Crystal & Case & Functional & Result \\
\hline
pre-reaction complex of the gas-phase protolysis Al(C2H5)3 + CH3SH → Al(C2H5)2(CH3S) + C2H6 & S = 0 & ωB97X-D3(BJ) & r_H–C (bond formed during the reaction) 3.23 Å; Mayer bond order of the new H–C bond made by the reaction 0.00 \\
product complex of the gas-phase silylation Mo(CH2CHCH2)Cp(CO)2 + SiH2Cl2 → Mo(SiHCl2)Cp(CO)2 + CH3CHCH2 & S = 0 & ωB97X-D3(BJ) & r_H–C (bond formed during the reaction) 1.10 Å; Mayer bond order of the new H–C bond made by the reaction 0.96 \\
pre-reaction complex of the gas-phase protolysis Ta(CH3)(OH)2Cl2 + H2O → Ta(OH)3Cl2 + CH4 & S = 0 & ωB97X-D3(BJ) & r_H–C (bond formed during the reaction) 2.67 Å; Mayer bond order of the new H–C bond made by the reaction 0.00 \\
transition state of the gas-phase protolysis Rh(EtCp)(chd) + HCl → Rh(chd)Cl + EtCpH & singlet path; EtCpH: 1-ethylcyclopentadiene, chd: 1,3-cyclohexadiene & ωB97X-D3(BJ) & incipient H–C bond distance 1.22 Å; Mayer bond order (MBO) of the H–C bond being formed 0.64 \\
pre-reaction complex of the gas-phase protolysis Al(CH3O)2(CH3) + CH3OH → Al(CH3O)3 + CH4 & S = 0 & ωB97X-D3(BJ) & r_H–C (bond formed during the reaction) 3.69 Å; Mayer bond order of the new H–C bond made by the reaction 0.00 \\
transition state of the gas-phase protolysis Si(CH3)3(N(CH3)2) + PH3 → CH3N(CH3)Si(CH3)2PH2 + CH4 & singlet reaction channel & ωB97X-D3(BJ) & incipient H–C bond distance 1.30 Å; Mayer bond order (MBO) of the H–C bond being formed 0.47 \\
product complex of the gas-phase protolysis Ir(MeCp)(cod) + N2H4 → Ir(NH2NH)(cod) + MeCpH & singlet; MeCpH: 1-methylcyclopentadiene, cod: 1,5-cyclooctadiene & ωB97X-D3(BJ) & r_H–C (bond formed during the reaction) 1.10 Å; Mayer bond order of the new H–C bond made by the reaction 0.92 \\
transition state of the gas-phase protolysis Ru(C2H5)Cp(CO)2 + H2O2 → Ru(OOH)Cp(CO)2 + C2H6 & step 2 of the 2-step singlet mechanism & ωB97X-D3(BJ) & r_H–C (bond formed during the reaction) 1.10 Å; Mayer bond order of the new H–C bond made by the reaction 0.98 \\